At the r2SCAN level, the Σ7 (321)[-111] symmetric tilt grain boundary in bcc W (pulled along its normal at 0 K with the lateral lattice held, 60-site bicrystal 5.5 Å across at its narrowest with boundaries 13 Å apart, 520 eV cutoff, strain counted from the clean bicrystal's length) shows a distance between the W-W neighbours that the load stretches most (at 0% strain) of 2.84 Å and a centre-to-nearest-nucleus radius of the biggest void at 0% elongation of 2.1 Å.
At the r2SCAN level, Os_Cu at the (111) CTB in Cu (Fm3̄m, #225) shows a Bader charge of Os at the site nearest the fault plane of -0.41 e, a nearest-neighbour distance of Os at the site closest to the fault plane of 2.554 Å, a Bader charge of Os far from the fault of -0.42 e, a shortest bond length of Os in the bulk-like region away from the fault of 2.555 Å and a ΔV_rel at a site remote from the fault plane of 3.7 Å3.
According to binary-encounter-Bethe (BEB) theory on Hartree-Fock orbitals with an ωB97M-V threshold, gaseous HfEtCl2 (name: dichloro(ethyl)hafnium) (remark: not checked against measurements; Hartree-Fock's electronic state may differ from DFT's) has a total ionization cross section at an incident electron energy of 8 eV of 0.0687 Å², a total ionization cross section at an incident electron energy of 10 eV of 0.372 Å², a total ionization cross section at an incident electron energy of 12 eV of 0.800 Å², a total ionization cross section at an incident electron energy of 15 eV of 2.49 Å², a total ionization cross section at an incident electron energy of 20 eV of 6.42 Å² and a total ionization cross section at an incident electron energy of 30 eV of 11.4 Å².
At the RPBE level, substitutional Co on Mo sites at the (112)[11̄0] symmetric tilt grain boundary of C11b-MoSi₂ (one solute atom per 0.82 nm²) (remark: not checked against measurements) shows a change in ideal work of separation per segregant atom, Rice-Wang thermodynamic model, segregant at its most favourable site on either fracture surface (negative if embrittling) of -1.33 eV.